r2SCAN+rVV10 predicts that K2HfBr6 (Fm-3m) has a hull distance of 17 meV atom⁻¹, an atomization energy per atom of 3.75 eV per atom, a ρ of 4.25 g/cm³ and a formation enthalpy with spin-orbit coupling of -1.806 eV per atom.